DFT-r2SCAN run on TiNb2Cu (space group P4/nmm) finished: E_form = 0.0 eV per atom
DFT-HSE06 run on zinc-blende BN, ISPIN = 1 finished: E_form = -1.3 eV per atom; vs expt.: BN (cubic (c-BN), F-43m): formation enthalpy = -266.8 kJ/mol (298 K, fluorine combustion calorimetry)
DFT-r2SCAN run on CaAsPO6 (space group P-6c2) finished: E_form = -2.2 eV per atom
DFT-r2SCAN run on CuAg2Zn3 (space group P4/mmm) finished: E_form = -0.1 eV per atom
r²SCAN+rVV10 run on Ba2HgGe (space group Fm-3m) finished: E_form = -0.7 eV per atom
r²SCAN+U run on BiMnAlO5 (space group Pbam) finished: E_form = -2.2 eV per atom
DFT-r2SCAN run on Y3Sc2Al3O12 garnet finished: E_form = -3.7 eV per atom
r²SCAN+rVV10 run on GaGe2SbTe6 (space group R3) finished: E_form = -0.1 eV per atom
DFT-HSE06 run on Cs2ZnSn (space group Cmcm) finished: E_form = -0.2 eV per atom
DFT-r2SCAN run on ordered Ga0.8Al0.2As (space group I-4) finished: E_form = -0.5 eV per atom
DFT-r2SCAN run on Cd2Ge2AsP3 (space group Pc) finished: E_form = -0.2 eV per atom
DFT-HSE06 run on VF2 (space group Pbcn) finished: E_form = -3.2 eV per atom
revTPSS run on CrFeAl4 (space group Cmmm) finished: E_form = -0.2 eV per atom
r²SCAN+U run on ordered W0.5Mo0.5O3 (space group P21/c) finished: E_form = -2.0 eV per atom
r²SCAN+rVV10 run on NaPO2F2 (space group C2/c) finished: E_form = -2.7 eV per atom
DFT-HSE06 run on Li2Ti3Pd2AuInAl2 (space group Imm2) finished: E_form = -0.6 eV per atom